## bare (0001)-oriented cobalt surface, surface Co atom (bonded to 9 Co, and to 2 C of the adsorbate; 0.1 Å above the adsorbate-free surface's top heavy atom; one of 3 alike) beside intact adsorbed thiophene, coverage = 1.19/nm2
RPBE ΔSCF on r2SCAN+rVV10 geometries results
remark: its lab check passed, but had no case like this; its calibration, in a metal, may not carry over; at best metastable, as a reacted form is lower; about the mean of a spin-split line
Co 2p3/2 core-level binding energy relative to E_F (calibrated against one experimental peak): 778.24 eV

## *Al(C2H5)3Cl + *Cu → *Al(C2H5)2Cl + *Cu(C2H5) on CuAl2(101) (θ phase, Al/Cu-terminated)
r2SCAN+rVV10//rev-vdW-DF2 results
remark: the same calculation in rev-vdW-DF2 missed its lab check; only an estimate, as no saddle converged
reaction barrier referenced to the separately adsorbed reactants: 0.20 eV